Calculated properties

formula, symmetry, theory, phonon free energy at 50 K [meV atom⁻¹], phonon free energy at 100 K [meV atom⁻¹], phonon free energy at 200 K [meV atom⁻¹], phonon free energy at 298 K [meV atom⁻¹], phonon free energy at 600 K [meV atom⁻¹], phonon free energy at 1000 K [meV atom⁻¹]
CaScAlSiO6, P2_1/c, DFT (r2SCAN), 83, 83, 76, 64, -7, -154
YMgScS4, Imma, DFT (r2SCAN), 40, 38, 24, 1, -113, -323
Cr2F5, C2/c, r2SCAN+U, 56, 54, 43, 23, -74, -261
Mn3Pd5, Cmmm, DFT (r2SCAN), 28, 24, 4, -27, -165, -409
LaAsP4, P2_1/m, DFT (r2SCAN), 44, 41, 25, 0.0, -117, -329
Sr2Co(SeO3)3, P-1, r2SCAN+U, 61, 58, 45, 24, -77, -267
V2Si2O7, Fd-3m, r2SCAN+U, 92, 91, 86, 76, 15, -119
La2Cu2O2SeS, P4mm, DFT (r2SCAN), 36, 31, 12, -18, -151, -386
ordered SrSe0.25S0.75, P4/mmm, r2SCAN+rVV10, 28, 24, 3, -28, -168, -413
W2C (ditungsten carbide), Pbcn, DFT (r2SCAN), 59, 56, 42, 19, -87, -283
SrAg2GeSe2S2, C2, DFT (r2SCAN), 25, 18, -8, -45, -203, -472
Mn3In2F8, C2/m, r2SCAN+U+rVV10, 37, 33, 15, -14, -142, -372
NiBi2, C2/m, r2SCAN+rVV10, 17, 8, -23, -66, -243, -538
Na3Gd(BO3)2, P2_1/c, DFT (r2SCAN), 81, 80, 70, 52, -35, -203
Ag3Ga2AlSe6, I-4, DFT (r2SCAN), 26, 20, -6, -42, -196, -460
Ba2GaSbO, P2_1/m, r2SCAN+rVV10, 26, 20, -6, -42, -197, -461
CsCl-type ScCd, -, DFT (r2SCAN), 23, 17, -7, -44, -199, -464
Cu2MnGaSe4, I-4, DFT (r2SCAN), 27, 22, 1, -32, -177, -428
MnIn2F8, C2/m, r2SCAN+U, 48, 45, 32, 10, -99, -300
ScRhSi, Pnma, DFT (r2SCAN), 42, 40, 27, 4, -106, -312
zircon-type scandium arsenate, -, DFT (r2SCAN), 77, 76, 68, 54, -24, -181
K4BeAs2, R-3m, r2SCAN+rVV10, 28, 21, -5, -42, -198, -463
ordered Sn0.5Ge0.5S, Pmc2_1, r2SCAN+rVV10, 29, 24, 3, -29, -172, -419
Sr2Sn, Pnma, DFT (r2SCAN), 15, 7, -25, -68, -247, -544